Simulation summary

Task: estimate the ωB97M-V//r2SCAN+rVV10 result for the reaction HfCp(NMe2)3 → Hf(C5H5)(NMe2)2* + NMe2* (opening one of the surface's Si-O bonds; HfCp(NMe2)3 = (cyclopentadienyl)tris(dimethylamido)hafnium) on dried amorphous SiO2, with strained, exposed Si and 1.4 free OH per nm² (1.45 nm² cell) (remark: not checked against measurements; one patch of a glass that a learned potential made; the slab has a lower form).
Answer: energy change of reaction from isolated reactants to adsorbed products -3.91 eV

Q: What does rev-vdW-DF2 give for CH3NC(CH3)NC adsorbed on Ir(111)?
A: The net Bader charge of the adsorbate is -0.39 e, the ΔΦ_ads at an area of 1.03 nm² per adsorbate is -1.11 eV and the highest harmonic vibrational frequency of the adsorbate is 3068 1/cm.

Task: estimate the HSE06 on r2SCAN geometries result for an O atom (neighbours Ga at 1.87 Å (which has 4 O), Ga at 1.87 Å (4 O), In at 2.11 Å (5 O); 2.53 Å from the defect) at an O vacancy holding one H (charge +1; as H on metal; the missing O was bonded to 3 In and 1 Ga; nearest metals In at 2.1 Å, In at 2.2 Å, Ga at 2.3 Å, In at 2.3 Å and Ga at 3.3 Å) in amorphous InGaZnO₄ (a-InGaZnO₄) (remark: such values missed their lab check; a learned potential made the glass).
Answer: electric quadrupole coupling constant C_Q of the O-17 nucleus 6.53 MHz and EFG asymmetry parameter η 0.10

Q: What does rev-vdW-DF2//r2SCAN+rVV10 give for bis(ethylcyclopentadienyl)ruthenium adsorbed on clean Mo(110) surface (slab cell with a surface area of 1.12 nm²) (remark: this method missed its lab check on desorption; the adsorbed molecule has a nearly broken bond)?
A: The adsorption energy for molecular (undissociated) adsorption, negative if favourable is -3.02 eV.

Task: estimate the r²SCAN result for an O atom (bonded to 4 In; 3.57 Å from the defect) at interstitial H (charge +1; as a hydroxyl; nearest metals In at 2.6 Å, In at 2.6 Å, In at 2.8 Å, In at 2.9 Å and In at 3.1 Å) in amorphous 3:1:1 indium-gallium-zinc oxide (remark: not checked against measurements; a learned potential made the glass; without the cell's charged background, about 0.2 eV higher per unit of positive charge; with the core hole its sign may differ).
Answer: O 1s binding energy shift without final-state effects, relative to the O average in the defect-free film 0.44 eV and initial-state oxygen 1s core-electron binding energy minus that of the same atom without the defect 0.28 eV

Task: estimate the r2SCAN+rVV10 result for the reaction tBuCOOH → C5H9O2* + H* (by C-H scission; tBuCOOH = pivalic acid) on clean Ru(0001) surface (slab cell with a surface area of 1.01 nm²).
Answer: C–H separation at the saddle point for the bond that breaks 1.55 angstrom and lower limit on the imaginary-mode wavenumber at the TS 1010 1/cm

Q: What does r2SCAN-D4//ωB97X-D3(BJ) give for the gas-phase ion-pair formation e⁻ + nacnac → CH3NC(CH3)CHC(CH3)NCH2⁺ + H⁻ + e⁻ (parent molecule: the neutral radical of the N,N'-dimethyl-2,4-pentanediiminato ligand) (remark: not checked against measurements)?
A: The 0 K thermochemical limit for the reaction is 8.73 eV.

Task: estimate the r²SCAN result for interstitial H in zinc-blende SiGe (F-43m) (an ordered alloy, in its lowest form at each charge) (remark: not checked against measurements).
Answer: P_min (q = +1, E_F at VBM), lowest principal value of the elastic dipole tensor P_ij (P > 0 for expansion) 4.2 eV, second-largest principal value of the elastic dipole tensor P_ij at q = +1 with the Fermi level at the valence band edge (positive sign for expansion) 4.2 eV and largest principal elastic dipole component, q = +1, Fermi level referenced to and set at the VBM (positive sign for lattice dilation) 8.7 eV

Q: What does r²SCAN give for molybdenum on a niobium site at a coherent twin boundary (CTB) on (112) in Nb (niobium) (No. 229) (laterally displaced from the ideal structure) (remark: not checked against measurements)?
A: The segregation energy at the site closest to the fault plane (negative = bound) is 0.168 eV and the minimum segregation energy among sites near the fault, negative if attractive is 0.032 eV.

Q: What does optB88-vdW//r2SCAN+rVV10 give for the reaction O-[C4H12NSi]* + Hf(MeCp)2Me(OMe) → O-Hf(MeCp)2(OMe)* + [C4H12NSi]Me (Hf(MeCp)2Me(OMe) = methoxo(methyl)bis(methylcyclopentadienyl)hafnium) at a full inhibitor layer of bis(dimethylamino)dimethylsilane (bound by SiMe2(NMe2)2 + H* → SiC4H12N* + C2H7N; 1.7 per nm²), less one molecule per cell, on amorphous HfO₂ surface bearing 6.7 OH groups per nm² (slab cell with a surface area of 1.19 nm²) (remark: not checked against measurements; one patch of a glass that a learned potential made; other bonds change too)?
A: The energy change of reaction from isolated reactants to adsorbed products is -1.62 eV and the reaction energy between isolated reactants and isolated products is -0.32 eV.

Q: What does RPBE ΔSCF on r2SCAN+rVV10 geometries give for an F atom (bonded to Ti of the surface; one of 2 alike) of reacted F2 (split into 2 × F (on Ti)) on TiSi₂(001) (Strukturbericht C54, clean surface) (adsorbed at an areal density of 0.64/nm²) (remark: its lab check passed, but had no case like this; the thin slab distorts; the surface is metastable, as it has a lower form; other products may be lower)?
A: The E_B(F 1s) (E_F = 0, calibrated to one experimental line) is 683.74 eV.

Task: estimate the r2SCAN-D4//PBE0-D3(BJ) result for the gas-phase reaction Al(NMe2)2 → Al(NMe2) + NMe2 (remark: not checked against measurements).
Answer: bond dissociation energy at 298 K (as an enthalpy) 203.0 kJ/mol